Simulation summary

Ti12Zr6O [#166] by DFT-r2SCAN -> absorption of a small sphere in water (400 to 700 nm) 13 μm²/μm³, absorption of a small sphere in water (700 to 1350 nm) 3.8 μm²/μm³
Fe7Y3Si2 [#166] by DFT-r2SCAN -> states at the Fermi level 0.45 per eV per atom
MoSr4O6 [#15] by r2SCAN+U -> electron mass (along b) 9.9 m_e, electron mass (at 18° from [10−1]) 27 m_e, electron mass (along [101]) 33 m_e
ZnPtRhNb [#119] by DFT-r2SCAN -> states at the Fermi level per eV per atom of its element (Nb 4d) 0.79, states at the Fermi level per eV per atom of its element (Rh 4d) 0.27, states at the Fermi level per eV per atom of its element (Pt 5d) 0.17, states at the Fermi level per eV per atom of its element (Zn 3d) 0.007
AlTi4C2Sb [#187] by DFT-r2SCAN -> permittivity at 633 nm (ε1) -1.8, permittivity at 633 nm (ε2) 16
Zr2HfSc3N6 [#12] by DFT-r2SCAN -> nearest neighbours (Hf–N) 2.24 Å, nearest neighbours (Sc–N) 2.26 Å, nearest neighbours (Zr–N) 2.27 Å
GaMg2CuS4 [#121] by DFT-r2SCAN -> mean Bader charge (Cu) 0.53 e, mean Bader charge (Mg) 1.67 e, mean Bader charge (Ga) 1.32 e, mean Bader charge (S) -1.30 e
BaIr2Sn2 [P4/nmm] by DFT-r2SCAN -> width of hyperbolic range 0.00 eV, mean interband ε2 from 800 to 2500 nm 39
AuPdCa4 [#15] by DFT-r2SCAN -> formation energy -0.58 eV per atom
OsCoSrO6 [#149] by r2SCAN+U -> distance to the next valence band of its spin 0.70 eV
MnTl2TeO6 [#163] by r2SCAN+U+rVV10 -> hole mass (in the ab plane) 0.43 m_e, hole mass (along c) 0.49 m_e
MoAlIn2O6 [#146] by r2SCAN+U -> gap slope with pressure 5.0 meV/GPa, calculated gap slope with log volume -0.96 eV, calculated least direct gap slope with log volume -1.20 eV, log moment slope with log volume 0.11, hydrostatic bulk modulus 191 GPa